Computed values

Compound, Functional, Remark, Result
"Hf-gated AlN/GaN (6 ML barrier, ε = −0.6%, In in channel layer 4)", LDA, planes in order from the GaN, sheet density 28.8 10¹²/cm²; least buckling of a nitride plane 0.55 Å; depth of the electron gas 7.52 Å
"−2%-strained heterostructure on GaN with the barrier sequence (AlN)_10(GaN)_2, a top contact of TiN and In incorporated in channel plane 4", PBE, planes in order from the GaN, sheet density 23.8 10¹²/cm²; mean barrier height 1.84 eV; least buckling of a nitride plane 0.60 Å; depth of the electron gas 8.11 Å; subband splitting 1.15 eV